formula	space group	system	functional	remark	result	observed
Cu6Te2SSe3	P3m1, trigonal	-	DFT-PBEsol	-	calculated bandgap 0.00 eV	-
yttrium scandium aluminum nitride (YSc2Al3N6)	C2/m, monoclinic	neutral Y-on-Sc antisite (Y_Sc), vs. pure elements, 36 atoms/cell	DFT-PBEsol	-	defect formation enthalpy ΔH_f 1.16 eV	-
Na2LiGa3S3Se3	P31m, trigonal	-	DFT-PBEsol	doubtful: it includes the strain energy of another functional's geometry	E_form -0.79 eV per atom	-
InGa2Al2As5	Cm	-	PET-MAD-S 1.6+D3(BJ) (machine-learned potential)	-	Debye temperature from elastic constants 320.9 K	-
GeSi2	C2/c, monoclinic	(001) surface, 12.9 Å layer with hydrogen surface passivation	DFT-PBE	-	VBM depth below vacuum 4.47 eV	-
In3GaAs2Sb2	P3m1, trigonal	-	DFT-PBE	-	atomic volume 31.4 Å3/atom	-
Pt2Ni2GeSi3	Pm	neutral Si vacancy (next to 4 Ni, 2 Pt and 2 Si), 32-atom cell, from the pure elements	DFT-r2SCAN	doubtful: it includes the strain energy of another functional's geometry	defect formation enthalpy ΔH_f 1.33 eV	-
Al6As4BiSb	C222, orthorhombic	-	PET-OMat-S (machine-learned potential)	-	atomic volume 26.1 Å3/atom	-
In2SbBi	P21/m, monoclinic	(010) surface, slab thickness = 9.7 Å	DFT-PBEsol	doubtful	average DOS within approximately ±0.2 eV of the Fermi level 0.368 states/eV per atom	-
tungsten carbide	P63/mmc, hexagonal	(10-10) surface, slab thickness = 10.1 Å	DFT-PBE	-	average nearest-neighbour interatomic distance 2.165 Å; film thickness t from the outermost nuclear positions 8.812 Å; minimum atomic pair distance r_min 2.112 Å	-
Cs6CuAgO2	P-6m2	-	PBE0	doubtful: it includes the strain energy of another functional's geometry	energy of mixing ΔE_mix (reference states: Cs3AgO and Cs3CuO, both in space group P63/mmc) 0.138 meV per atom	-
Mg4SnSiO8	F-43m, cubic	neutral O self-interstitial (O_i), 28-atom host supercell	HSE06@PBE	-	calculated widest band gap in the vicinity of the Fermi level 4.389 eV; calculated ε(lowest unoccupied) − ε(highest occupied) 4.389 eV	-
niobium molybdenum nitride (NbMoN2)	P-6m2, hexagonal	neutral H interstitial (H_i), vs. pure elements, 36 atoms/cell	r2SCAN+rVV10	-	defect formation enthalpy ΔH_f 1.38 eV	-
aluminum nitride	-	2D sheet	DFT-PBEsol	-	VBM depth below vacuum 5.41 eV	-
Y2BiO2	I4/mmm	F substituting for O, under -0.75% of biaxial strain in the (001) plane (on the ordered crystal's own axes), 1 in 10	DFT-r2SCAN	-	average DOS within approximately ±0.4 eV of the Fermi level 0.112 states/eV per atom	-
chromium	Im-3m, cubic	(001) surface, slab thickness = 12.7 Å	DFT-PBEsol	doubtful	average DOS within approximately ±0.2 eV of the Fermi level 0.641 states/eV per atom; spin polarization around the Fermi energy 16.80 %; largest local spin magnetic moment μ_spin 2.225 μB	-
Al4AsP3	P-43m, cubic	neutral Al-on-P antisite (Al_P), 32-atom host supercell	DFT-PBE	doubtful	total spin moment m_s of the cell 1.998 μB	-
wurtzite CdSe	P63mc	(10-10) surface, 7.4 Å film	rVV10	doubtful: it includes the strain energy of another functional's geometry	surface energy σ 0.39 J/m²	-
CeRuPO	P4/nmm	(100) surface, 7.9 Å film	DFT-PBEsol	-	average nearest-neighbour interatomic distance 2.255 Å; film thickness t from the outermost nuclear positions 5.979 Å; minimum atomic pair distance r_min 2.198 Å	-
intermetallic SrMgScCd	-	thin film exposing the (110) face, thickness ≈ 8 Å, La substituted for the outermost Sr	DFT (LDA)	-	average DOS within approximately ±0.2 eV of the Fermi level 1.241 states/eV per atom	-
B4N2AsP	P1, triclinic	-	revPBE+D3(BJ)	doubtful: it includes the strain energy of another functional's geometry	energy of mixing ΔE_mix (reference states: B2NP and B2NAs, both in space group Cm) 6.905 meV per atom	-
yttrium gallium aluminum nitride (YGaAlN3)	Cm, monoclinic	-	DFT (LDA)	doubtful: it includes the strain energy of another functional's geometry	E_form -1.36 eV per atom	-
BaB2S4	Cc, monoclinic	neutral B vacancy (V_B) (3-fold site), 28-atom host supercell	optB88-vdW	-	total spin moment m_s of the cell 1 μB; largest local spin magnetic moment μ_spin 0.454 μB	-
VCoSi	F-43m	-	DFT-HSE06	-	calculated widest band gap in the vicinity of the Fermi level 1.535 eV; calculated ε(lowest unoccupied) − ε(highest occupied) 1.535 eV	-
Mg5In	P-62m	(10-10) surface, 14.4 Å film	DFT-r2SCAN	doubtful	average DOS within approximately ±0.2 eV of the Fermi level 0.475 states/eV per atom	-
nickel gallium antimonide (Ni2GaSb)	Pmn21, orthorhombic	(100) surface, slab thickness = 3.6 Å	DFT-PBEsol	-	surface energy σ 1.23 J/m²	-
HfZr7N8	C2/m	C substituting for N (site 3 of 3), 12.5% C	DFT-PBE	-	a 11.28 Å; length of lattice vector b 6.513 Å; unit cell dimension c 5.636 Å; average bond length at the dopant site (6 nearest neighbors) 2.285 Å; atomic volume change ΔΩ/Ω_0 1.024 %	-
Ge2Si	Pm, monoclinic	Ga substitutional on Si (Ga_Si) (site 2 of 4), 1-in-8 replacement	PET-MAD-S 1.6 (machine-learned potential)	-	substitution energy -0.11 eV	-
C15 CsBi2	-	-	DFT-r2SCAN	-	a 9.758 Å	a = 9.746 Å (C15)
CdZnS2	P3m1	(11-20) surface, 7.9 Å film	PBE0@PBE	-	VBM depth below vacuum 7.25 eV	-
intermetallic Ni2Al5	P63/mmc, hexagonal	neutral Al vacancy (V_Al) (next to 6 Al and 6 Ni), nickel-rich, 28 atoms/cell	DFT-PBEsol	-	defect formation enthalpy ΔH_f 0.34 eV	-
chalcopyrite magnesium germanium arsenide	-	(110) surface, slab thickness = 4.2 Å	DFT (LDA)	-	EA 4.40 eV	-